Computed values

- P63mc 4H-SiC with 2.78% Ti occupancy of the C sublattice (1.3×10²¹ cm⁻³), uncharged dopants in a regular array, each on a quasi-cubic site next to 4 silicon atoms, r2SCAN lattice as before doping, mirror-only site symmetry, SOC ignored: HSE06 on r²SCAN geometries (remark: not checked against measurements) theoretical band centre of the second-lowest impurity band in the band gap above the VBM 1.37 eV, theoretical onset of the second-lowest impurity band in the band gap above the VBM 1.31 eV, theoretical upper edge of the second-lowest in-gap impurity band relative to the VBM 1.49 eV, filling of the second-lowest impurity band in the gap 100 %, on-site Ti contribution to the second-lowest impurity band in the forbidden gap 46 %, weight on atoms neighboring Ti of the second-lowest impurity band in the band gap 22 %
- MgZnO₂ (space group 26, Pmc2₁) with an Sn concentration of 6.6×10²⁰ cm⁻³ on Mg sites (3.12% of them), ordered alloy, neutral dopants in a periodic supercell, undoped r2SCAN lattice parameters, without SOC: LAK on r²SCAN geometries (remark: not checked against measurements) theoretical band centre of the second-lowest impurity band in the band gap above the VBM 1.63 eV, theoretical onset of the second-lowest impurity band in the band gap above the VBM 1.54 eV, theoretical upper edge of the second-lowest in-gap impurity band relative to the VBM 1.65 eV, filling of the second-lowest impurity band in the gap 100 %, on-site Sn contribution to the second-lowest impurity band in the forbidden gap 30 %, weight on atoms neighboring Sn of the second-lowest impurity band in the band gap 52 %